DFT (r2SCAN) run on Y2AgGa3 in P63/mmc, No. 194 finished: Y 4d orbital occupancy per atom = 2.1, DOS-weighted average of E − E_F over occupied Y 4d states = -2.34 eV, Ag 4d orbital occupancy per atom = 9.7, DOS-weighted average of E − E_F over occupied Ag 4d states = -5.45 eV, Ga 4s orbital occupancy per atom = 1.1, DOS-weighted average of E − E_F over occupied Ga 4s states = -6.87 eV
r2SCAN+rVV10 run on VS3 in P21/m, No. 11 finished: V 3d orbital occupancy per atom = 3.8, DOS-weighted average of E − E_F over occupied V 3d states = -2.86 eV, S 3p orbital occupancy per atom = 4.3, DOS-weighted average of E − E_F over occupied S 3p states = -3.91 eV